an O vacancy with added F near the interface of amorphous Al2O3 on amorphous InGaZn4O7, 6.4 Å into the amorphous InGaZn4O7 from interface 1
functional: HSE06
remark: one site in one model; a lower structure may be missing; not checked against measurements
binding energy relative to interstitial F 7.0 Å into amorphous InGaZn4O7, bound positive, Fermi level at the amorphous InGaZn4O7 valence band edge: -1.15 eV
energy to release F to an interstitial site 7.0 Å into amorphous InGaZn4O7, Fermi level at mid-gap of amorphous InGaZn4O7: 1.32 eV